Calculated properties

- Cu2ZrWO6 in R-3, (11-20) surface, 10.4 Å film: PBEsol electron affinity 4.7 eV
- ZrHfO4(110) in I4_1/a, 7.1 Å thick film: PBE electron affinity 2.3 eV
- MoTiS2Se2 in P-6m2: r2SCAN+D3(BJ) (remark: doubtful) mean density of states in a window of roughly ±0.4 eV centred on E_F 0.338 states/eV per atom
- PtSnS2Se2 in Pm, isolated sheet, 1-layer-thick film: LDA (remark: doubtful) effective mass of electrons 0.48 m0
- InSc4N5 in R-3m, neutral V_N defect (site 3 of 3), 30-atom supercell, referenced to the pure elements: optB88-vdW (remark: doubtful: it includes the strain energy of another functional's geometry) E_form 4.8 eV
- Al2Ba3Si2(100) in Immm, 6.4 Å thick film: PBE WF 2.6 eV
- α-SnO in P4/nmm, isolated sheet, number of layers: 3: PBEsol+D3(BJ) electron affinity 3.9 eV; vs observed: SnO (P4/nmm): electron affinity 3.8 eV (printed film about 4 nm thick, UPS)
- HfBe5 in P6/mmm: PBE lattice parameter a 4.525 Å, lattice parameter c 3.437 Å; vs observed: a = 4.534, c = 3.471 Å (CaZn5 type, X-ray diffraction)
- L12 Pd3Au in Pm-3m: r²SCAN average volume per atom 16 Å3/atom
- AlMg4Sb in R-3m, Li_Mg defect (10-fold site), 1-in-16 replacement: PBEsol mean density of states in a window of roughly ±0.4 eV centred on E_F 0.240 states/eV per atom
- layered hexagonal AlN(10-10) in P6_3/mmc, 8.6 Å thick film: PBE valence band maximum below the vacuum level 4.8 eV; vs observed: AlN (P63mc): ionisation energy 9.5 eV (air-exposed epitaxial film, unchanged after sputter and anneal, synchrotron ARUPS)
- Zn3Cd2S3Se2 in Cm: Stillinger-Weber (force field) Voigt–Reuss–Hill shear modulus 35.54 GPa, aggregate Young's modulus Y (VRH) 91.24 GPa, maximum zone-centre vibrational frequency of the computational cell 442.4 cm⁻¹, ΔH_mix relative to Cd5S3Se2 (Cm) and Zn5S3Se2 (Cm) 15.14 meV per atom